IrCo3Si4 (R3, rhombohedral) / GFN1-xTB (tight binding) / bulk modulus K: 172 GPa
TiNbMo2 (Fm-3m, cubic) / PBE / bulk modulus K: 193 GPa